According to DFT-r2SCAN, KScPb2O6 in Amm2 (remark: doubtful) has a density of states within about 0.2 eV of the Fermi level of 0.037 states/eV per atom.